{"compound": "ZrWCoSi2", "space_group": "I-4m2, tetragonal", "system": "+3% isotropic strain within the (110) plane", "method": "BEEF-vdW", "density of states N(E) averaged over approximately E_F ± 0.2 eV [states/eV per atom]": 0.905, "spin polarization P close to the Fermi level [%]": -25.77, "largest atomic spin magnetic moment [Bohr magnetons]": 1.131, "E(ε) − E(0) [meV per atom]": 27.88, "average of the two in-plane principal stresses (tension taken as positive) [GPa]": 9.355}
{"compound": "Fe3Co4Ge", "space_group": "P4/mmm, tetragonal", "system": "external pressure of 8 GPa", "method": "AM05", "density of states N(E) averaged over approximately E_F ± 0.2 eV [states/eV per atom]": 0.836, "spin polarization P close to the Fermi level [%]": -55.55, "largest atomic spin magnetic moment [Bohr magnetons]": 2.701}
{"compound": "VTl2F4", "space_group": "I4/mmm, tetragonal", "method": "rMS-RPBEl", "density of states N(E) averaged over approximately E_F ± 0.2 eV [states/eV per atom]": 0.226, "spin polarization P close to the Fermi level [%]": 83.09, "largest atomic spin magnetic moment [Bohr magnetons]": 2.628}
{"compound": "MgAuZn2Se4", "space_group": "I-42m, tetragonal", "method": "hybrid DFT (HSE06)", "density of states N(E) averaged over approximately E_F ± 0.2 eV [states/eV per atom]": 0.512}
{"compound": "Cu2Al", "space_group": "Fm-3m", "system": "on the lattice of Au2Al", "method": "hybrid DFT (HSE06)", "density of states N(E) averaged over approximately E_F ± 0.2 eV [states/eV per atom]": 0.400, "mean Fermi velocity ⟨v_F⟩ [10⁵ m/s]": 11.57}
{"compound": "Cr5Al", "space_group": "P4/mmm, tetragonal", "method": "r2SCAN+SOC", "remark": "doubtful", "density of states N(E) averaged over approximately E_F ± 0.2 eV [states/eV per atom]": 0.165, "largest atomic spin magnetic moment [Bohr magnetons]": 2.787, "maximum absolute site-resolved orbital moment m_orb [Bohr magnetons]": 0.011}
{"compound": "Pd3In", "space_group": "Pmmn", "method": "r2SCAN-L", "density of states N(E) averaged over approximately E_F ± 0.2 eV [states/eV per atom]": 0.377}
{"compound": "ordered LiHgP0.5Sb0.5", "space_group": "R3m, rhombohedral", "method": "OFR2", "density of states N(E) averaged over approximately E_F ± 0.2 eV [states/eV per atom]": 0.081}
{"compound": "Pt3Pd3GeSi2", "space_group": "P-62m, hexagonal", "method": "DFT (PBEsol)", "density of states N(E) averaged over approximately E_F ± 0.2 eV [states/eV per atom]": 0.186, "Voigt–Reuss–Hill shear modulus [GPa]": 50.92, "aggregate Young's modulus Y (VRH) [GPa]": 141.4, "c11 [GPa]": 272.4, "c12 [GPa]": 199.3, "c13 [GPa]": 187.1}
{"compound": "Zr3S4Te2", "space_group": "P-3m1, trigonal", "method": "vdW-DF-cx", "density of states N(E) averaged over approximately E_F ± 0.2 eV [states/eV per atom]": 0.256}
{"compound": "L10 manganese aluminum", "method": "DFT (PBEsol)", "density of states N(E) averaged over approximately E_F ± 0.2 eV [states/eV per atom]": 0.539, "mean Fermi velocity ⟨v_F⟩ [10⁵ m/s]": 4.631, "spin polarization P close to the Fermi level [%]": -39.04, "largest atomic spin magnetic moment [Bohr magnetons]": 2.314, "observed": "MnAl (τ, P4/mmm): ordered moment = 1.94 μB (for Mn)"}
{"compound": "orthorhombic platinum silicide", "method": "AM05+SOC", "density of states N(E) averaged over approximately E_F ± 0.2 eV [states/eV per atom]": 0.252}
{"compound": "Zr3S5Te", "space_group": "P3m1, trigonal", "system": "external pressure of 3 GPa", "method": "rVV10", "density of states N(E) averaged over approximately E_F ± 0.2 eV [states/eV per atom]": 0.237}
{"compound": "Mg2AuAg", "space_group": "Fm-3m, cubic", "method": "r2SCAN+SOC", "density of states N(E) averaged over approximately E_F ± 0.2 eV [states/eV per atom]": 0.261, "mean Fermi velocity ⟨v_F⟩ [10⁵ m/s]": 12.73}
{"compound": "Er4Au3Li", "space_group": "P4/mmm, tetragonal", "method": "DFT (PBEsol)", "remark": "not the ground state", "density of states N(E) averaged over approximately E_F ± 0.2 eV [states/eV per atom]": 4.064, "spin polarization P close to the Fermi level [%]": -83.97, "largest atomic spin magnetic moment [Bohr magnetons]": 2.484}
{"compound": "Sn2GePb5", "space_group": "Pm", "system": "+3% biaxial strain in the (001) plane", "method": "hybrid DFT (HSE06)", "density of states N(E) averaged over approximately E_F ± 0.2 eV [states/eV per atom]": 0.151, "average of the two in-plane principal stresses (tension taken as positive) [GPa]": 1.956}
{"compound": "W3Ga", "space_group": "Pm-3n, cubic", "method": "hybrid DFT (HSE06)", "density of states N(E) averaged over approximately E_F ± 0.2 eV [states/eV per atom]": 0.289}
{"compound": "SrNi3ZnAl", "space_group": "P2/m, monoclinic", "method": "HSE12s+SOC", "density of states N(E) averaged over approximately E_F ± 0.2 eV [states/eV per atom]": 0.406}
{"compound": "AgTlGeH6", "space_group": "P312, trigonal", "method": "r2SCAN+SOC", "density of states N(E) averaged over approximately E_F ± 0.2 eV [states/eV per atom]": 0.075}
{"compound": "Co2PtNi", "space_group": "I4/mmm, tetragonal", "system": "-1% isotropic strain within the (100) plane", "method": "rMS-RPBEl", "density of states N(E) averaged over approximately E_F ± 0.2 eV [states/eV per atom]": 0.753, "mean Fermi velocity ⟨v_F⟩ [10⁵ m/s]": 4.031, "spin polarization P close to the Fermi level [%]": -58.28, "largest atomic spin magnetic moment [Bohr magnetons]": 1.965}
{"compound": "Sc2AuAl3", "space_group": "R-3m", "method": "hybrid DFT (HSE06)", "density of states N(E) averaged over approximately E_F ± 0.2 eV [states/eV per atom]": 0.631}
{"compound": "SrNi3Si2", "space_group": "P6/mmm, hexagonal", "method": "DFT (r2SCAN)", "density of states N(E) averaged over approximately E_F ± 0.2 eV [states/eV per atom]": 0.637, "directionally averaged bare plasma frequency [eV]": 5.114, "intraband plasma frequency ω_p (E ∥ ab) [eV]": 4.085, "free-carrier plasma energy in the c direction [eV]": 6.714, "ρ_0λ averaged over transport directions [10⁻¹⁶ Ω m²]": 10.05, "(ρλ)_ab [10⁻¹⁶ Ω m²]": 12.42}
{"compound": "Co2NiAl", "space_group": "P4/mmm, tetragonal", "system": "-1% axial strain in the [110] direction", "method": "HSE03", "density of states N(E) averaged over approximately E_F ± 0.2 eV [states/eV per atom]": 0.311, "spin polarization P close to the Fermi level [%]": -1.83, "largest atomic spin magnetic moment [Bohr magnetons]": 1.988, "E(ε) − E(0) [meV per atom]": 1.400, "applied uniaxial stress (σ > 0 for tension) [GPa]": -3.822}
{"compound": "CaMgSi", "space_group": "P4/nmm", "method": "DFT (LDA)", "density of states N(E) averaged over approximately E_F ± 0.2 eV [states/eV per atom]": 0.127}